## NiPt2Si2 (P-1)
DFT-r2SCAN results
N(EF) with SOC: 0.45 per eV per atom
cohesive energy with SOC: 5.38 eV atom⁻¹